compound  symmetry  system  theory  remark  result
monoclinic NiV2Ge2  C2/m, no. 12  lattice fixed to that of NiTi2Ge2  AM05  doubtful: the average over energy may be far from the value at the Fermi level itself, and can even change the other way  near-Fermi-level density of states (DOS, window half-width ≈ 0.2 eV) 0.754 states/eV per atom
Au5Ge  R32  -  DFT (LDA)  -  near-Fermi-level density of states (DOS, window half-width ≈ 0.2 eV) 0.288 states/eV per atom
tetragonal Ir5Al  P4/mmm, no. 123  -  LDA (VWN)  -  near-Fermi-level density of states (DOS, window half-width ≈ 0.2 eV) 1.169 states/eV per atom
trigonal Ti3MoAl2  P-3m1, no. 164  -1.5% axial strain in the [0001] direction  MS-B86bl  doubtful: the average over energy may be far from the value at the Fermi level itself, and can even change the other way  near-Fermi-level density of states (DOS, window half-width ≈ 0.2 eV) 0.410 states/eV per atom
tetragonal Mn2Fe3Al  P4/mmm, no. 123  lattice fixed to that of Ti2Fe3Al  DFT (r2SCAN)  -  near-Fermi-level density of states (DOS, window half-width ≈ 0.2 eV) 0.943 states/eV per atom; spin polarisation in the vicinity of the Fermi level -57.16 %; maximum spin magnetic moment on a single atom 3.224 μ_B
orthorhombic RbAg3I6  Cmmm, no. 65  under an applied pressure of 3 GPa  DFT (r2SCAN)  -  near-Fermi-level density of states (DOS, window half-width ≈ 0.2 eV) 0.423 states/eV per atom
trigonal Au4Ga3Pb3  P3m1, no. 156  -  DFT (r2SCAN)  -  near-Fermi-level density of states (DOS, window half-width ≈ 0.2 eV) 0.331 states/eV per atom
rhombohedral NbMoS4  R3m, no. 160  [11-20]–[1-100] shear strain: +3%  rVV10  -  near-Fermi-level density of states (DOS, window half-width ≈ 0.2 eV) 0.475 states/eV per atom; strain energy 3.345 meV/atom; tangential stress 1.882 GPa
tetragonal BaCuGa3  I4mm, no. 107  +1.6% biaxial strain parallel to (001)  DFT (PBEsol)  -  near-Fermi-level density of states (DOS, window half-width ≈ 0.2 eV) 0.434 states/eV per atom; strain energy 2.617 meV/atom; ⟨σ_∥⟩ (tension positive) 1.302 GPa
TaW2N3  R32  -  DFT (r2SCAN)  -  near-Fermi-level density of states (DOS, window half-width ≈ 0.2 eV) 0.456 states/eV per atom; VRH shear modulus G 199.5 GPa; modulus of elasticity (Hill average) 510.4 GPa; elastic constant C11 662.3 GPa; elastic constant C12 201.1 GPa; elastic constant C13 250.7 GPa
trigonal TlLiIrCl6  P312, no. 149  -  DFT (r2SCAN)  -  near-Fermi-level density of states (DOS, window half-width ≈ 0.2 eV) 0.586 states/eV per atom
hexagonal NiRu7  P-6m2, no. 187  -1.5% biaxial strain parallel to (10-10)  DFT (PBEsol)  -  near-Fermi-level density of states (DOS, window half-width ≈ 0.2 eV) 1.076 states/eV per atom; strain energy 12.54 meV/atom; ⟨σ_∥⟩ (tension positive) -10.24 GPa
beta-diniobium carbide  -  -1% axial strain in the [11-20] direction  DFT (r2SCAN)  -  near-Fermi-level density of states (DOS, window half-width ≈ 0.2 eV) 0.404 states/eV per atom; strain energy 1.493 meV/atom; applied uniaxial stress (σ > 0 for tension) -3.216 GPa
orthorhombic Sc2PSe  Pmmn, no. 59  +0.75% biaxial strain parallel to (001)  DFT (r2SCAN)  -  near-Fermi-level density of states (DOS, window half-width ≈ 0.2 eV) 0.342 states/eV per atom; strain energy 1.408 meV/atom; ⟨σ_∥⟩ (tension positive) 1.474 GPa
hexagonal TlBi2  P6/mmm, no. 191  -  DFT (r2SCAN)  -  near-Fermi-level density of states (DOS, window half-width ≈ 0.2 eV) 0.469 states/eV per atom; ⟨v_F⟩ 10.60 10⁵ m/s
rock salt mercury telluride  -  under an applied pressure of 3 GPa  hybrid DFT (HSE06)  -  near-Fermi-level density of states (DOS, window half-width ≈ 0.2 eV) 0.447 states/eV per atom; ⟨v_F⟩ 9.655 10⁵ m/s
trigonal K2MgCoH6  P-3m1, no. 164  under an applied pressure of 10 GPa  hybrid DFT (HSE06)  -  near-Fermi-level density of states (DOS, window half-width ≈ 0.2 eV) 0.231 states/eV per atom
hexagonal MoPt3Co2  P-6m2, no. 187  -  DFT (PBEsol)  -  near-Fermi-level density of states (DOS, window half-width ≈ 0.2 eV) 1.112 states/eV per atom; spin polarisation in the vicinity of the Fermi level -30.60 %; maximum spin magnetic moment on a single atom 1.865 μ_B
trigonal TaMo2Si2C5  P3m1, no. 156  -  DFT (PBEsol)  -  near-Fermi-level density of states (DOS, window half-width ≈ 0.2 eV) 0.458 states/eV per atom
tetragonal TiCo4Ge3  I4/mmm, no. 139  -1.2% biaxial strain parallel to (001)  DFT (PBEsol)  -  near-Fermi-level density of states (DOS, window half-width ≈ 0.2 eV) 0.843 states/eV per atom; spin polarisation in the vicinity of the Fermi level -42.46 %; maximum spin magnetic moment on a single atom 0.639 μ_B; strain energy 0.519 meV/atom; ⟨σ_∥⟩ (tension positive) -0.045 GPa
V7Rh  I4/mmm  -1% biaxial strain in the (001) plane  rMS-RPBEl  doubtful: the average over energy may be far from the value at the Fermi level itself, and can even change the other way  near-Fermi-level density of states (DOS, window half-width ≈ 0.2 eV) 0.894 states/eV per atom
tetragonal Sc2ZnSb4  P-4m2, no. 115  -  WC  -  near-Fermi-level density of states (DOS, window half-width ≈ 0.2 eV) 0.343 states/eV per atom
tetragonal TaNi6Cd  P4/mmm, no. 123  -3% biaxial strain parallel to (001)  BEEF-vdW  -  near-Fermi-level density of states (DOS, window half-width ≈ 0.2 eV) 0.733 states/eV per atom; strain energy 18.04 meV/atom; ⟨σ_∥⟩ (tension positive) -7.814 GPa
tetragonal TaTiWMo5  I4mm, no. 107  -  r2SCAN+SOC  -  near-Fermi-level density of states (DOS, window half-width ≈ 0.2 eV) 0.515 states/eV per atom
hexagonal TiCoGe  P-62m, no. 189  under an applied pressure of 2.5 GPa  MS1  -  near-Fermi-level density of states (DOS, window half-width ≈ 0.2 eV) 0.511 states/eV per atom; spin polarisation in the vicinity of the Fermi level -3.27 %; maximum spin magnetic moment on a single atom 0.939 μ_B
Ti4GaC2O  P-6m2  -  SG4  -  near-Fermi-level density of states (DOS, window half-width ≈ 0.2 eV) 0.366 states/eV per atom
tetragonal SrPtCd6  P4/mmm, no. 123  lattice fixed to that of SrPtIn6  DFT (PBEsol)  -  near-Fermi-level density of states (DOS, window half-width ≈ 0.2 eV) 0.531 states/eV per atom
NbMoCdC  P-3m1  -  DFT (PBEsol)  -  near-Fermi-level density of states (DOS, window half-width ≈ 0.2 eV) 0.580 states/eV per atom; VRH shear modulus G 94.78 GPa; modulus of elasticity (Hill average) 240.2 GPa; elastic constant C11 321.9 GPa; elastic constant C12 101.7 GPa; elastic constant C13 109.9 GPa
Zr4C2AsSe  P-6m2  on the lattice of Ti4C2AsSe  hybrid DFT (HSE06)  -  near-Fermi-level density of states (DOS, window half-width ≈ 0.2 eV) 0.268 states/eV per atom
L12 CrPt3  Pm-3m  -  hybrid DFT (HSE06)  -  near-Fermi-level density of states (DOS, window half-width ≈ 0.2 eV) 0.998 states/eV per atom; spin polarisation in the vicinity of the Fermi level 45.39 %; VRH shear modulus G 40.17 GPa; modulus of elasticity (Hill average) 113.2 GPa; elastic constant C11 232.0 GPa; elastic constant C12 196.2 GPa
TiB2  R-3m  -  rMS-RPBEl  -  near-Fermi-level density of states (DOS, window half-width ≈ 0.2 eV) 0.349 states/eV per atom
B11 TiAu  P4/nmm, no. 129  -  TM  -  near-Fermi-level density of states (DOS, window half-width ≈ 0.2 eV) 0.511 states/eV per atom; ⟨v_F⟩ 4.015 10⁵ m/s